| Formula | Symmetry | Case | Theory | Remark | Bulk modulus B<sub>0</sub> [GPa] |
|---|---|---|---|---|---|
| tetragonal NiSrGe<sub>3</sub> | I4mm | - | PET-OMat-S (machine-learned potential) | - | 73 |
| tetragonal Al<sub>4</sub>Pd<sub>5</sub>La | P4/mmm | - | r2SCAN meta-GGA | - | 139 |
| monoclinic PbSnCaSrTe<sub>4</sub> | P2/m | - | PET-MAD-S 1.6 (machine-learned potential) | - | 38 |
| Y2Au6Al | C2/m | - | MACE-MPA-0 (machine-learned potential) | - | 96 |
| monoclinic InGaY<sub>4</sub>N<sub>6</sub> | C2/m | - | PET-OMat-S (machine-learned potential) | - | 153 |
| orthorhombic ZrLu<sub>3</sub>As<sub>4</sub> | Cmmm | at the lattice parameters of Y<sub>3</sub>ZrAs<sub>4</sub> | DFT (PBEsol) | - | 77 |
| hexagonal AlGaS<sub>2</sub> | P-6m2 | - | PET-OMAD-S+D3(BJ) (machine-learned potential) | - | 42 |
| orthorhombic LuCaSi<sub>2</sub> | Amm2 | - | r2SCAN meta-GGA | - | 77 |
| CaYCu4 | F-43m | - | PET-MAD-S 1.6 (machine-learned potential) | - | 78 |
| tetragonal CdAuSc | P4/mmm | - | r2SCAN meta-GGA | - | 97 |
| Sr2CuGe | R3m | - | DFT (PBEsol) | doubtful: differences from other cells or methods may come from unequal k-meshes, smearings or other settings | 22 |
| tetragonal CaRb<sub>2</sub>Cl<sub>2</sub>I<sub>2</sub> | I4/mmm | - | r2SCAN meta-GGA | - | 17 |
| rhombohedral AlPdSr<sub>2</sub> | R3m | - | r2SCAN meta-GGA | - | 24 |
| Al3BP3Sb | Amm2 | - | MACE-MPA-0 (machine-learned potential) | - | 90 |
| cubic In<sub>3</sub>Lu | Pm-3m | at the lattice parameters of NpIn<sub>3</sub> | SevenNet-l3i5 (machine-learned potential) | - | 47 |
| orthorhombic Pb<sub>2</sub>InPd<sub>2</sub>RuMg<sub>3</sub> | Amm2 | at the lattice parameters of Mg<sub>3</sub>RuPd<sub>2</sub>InGe<sub>2</sub> | r2SCAN meta-GGA | - | 166 |
| rhombohedral In<sub>2</sub>ZnAg | R-3m | - | PET-OMAD-S (machine-learned potential) | - | 62 |
| RbCoGaF6 | P-31c | - | MACE-MPA-0 (machine-learned potential) | - | 32 |
| cubic BaSbO<sub>3</sub> | Pm-3m | at a pressure of 2 GPa | r2SCAN meta-GGA | - | 153 |
| tetragonal ScSe<sub>4</sub> | P4/mcc | - | DFT (PBEsol) | - | 41 |
| γ-MoC | P-6m2 | - | vdW-DF-cx | - | 366 |
| YGe3 | I4/mmm | on the lattice of YSi3 | r2SCAN meta-GGA | - | 131 |
| trigonal Ni<sub>2</sub>SrO<sub>6</sub> | P-31m | - | PET-OMat-S (machine-learned potential) | - | 92 |
| trigonal CrNaSe<sub>2</sub> | P-3m1 | - | r2SCAN meta-GGA | - | 53 |